Calculated properties

Calculations on I atom adsorption on the (111) surface of copper in Fm-3m, #225 (surface: unreconstructed (557), step type: A, terrace width: 12.4 Å, step length per I: 7.6 Å, site: hcp hollow at step, coordination: 2 Cu (edge) + 1 Cu (terrace)) with RPBE on rescaled PBEsol geometries (remark: not checked against measurements) yield an E − E(most stable terrace site) of -0.25 eV.